Simulation summary

[r2SCAN+rVV10] ZrSiO4 in non-crystalline form, one Ar atom, at one cell's bottleneck, in a ring of 2 Zr, 3 Si and 5 O atoms, centred 1.68 Å from the nearest atom of the undisturbed glass, closest contact Ar to O 2.59 Å (remark: not checked against measurements; a learned potential made the glass; bonds of the glass change): barrier to permeation (highest point of the easiest path through the glass, relative to the free gas) = 2.58 eV, barrier to diffusion (highest point of the easiest path through the glass, relative to the lowest site) = 2.33 eV, zero-point correction to the barrier to permeation = 0.03 eV